First-principles data

nitrided SiO2 on (001) silicon, Si atom (bonded to 1 O at 1.64 Å, 1 F at 1.66 Å and 2 Si at 2.33 Å; bonded to the added F; 1.3 Å into the Si from the interface) at a regular Si-Si bond with added F (charge +1; 1.2 Å into the Si from the interface) in a stack by r2SCAN ΔSCF on HSE06 geometries (remark: atoms' shifts narrowly missed their lab check; one small model of the interface; the frozen core made Si's shifts 12% too large in test molecules) -> Si 2p binding energy shift with respect to the same atom without the defect 1.61 eV